| Crystal | Symmetry | Functional | Volume [Å³ per atom] |
|---|---|---|---|
| In3AlP2Sb2 | Amm2, #38 | DFT (PBE) | 29.6 |
| Pt2Cu3 | R-3m, #166 | DFT (PBE) | 13.6 |